First-principles data

formula, space group, system, functional, remark, Hf-177 isotropic HFCC [MHz], ¹⁷⁷Hf dipolar HFC A_dip (A∥ = A_iso + 2A_dip) [MHz]
o-HfO2, No. 29, "La at the Hf position adjacent to Mg at the Hf position, charge 0, spin 1/2, about C1 symmetry, nucleus: Hf with 7 O at 2.03 to 2.26 Å, 2.11 Å from the atom with the most spin", DD-PBE0 on HSE06 geometries, the electron may be partly the host's own; the isotropic part lacks core polarization, -19.9, -0.72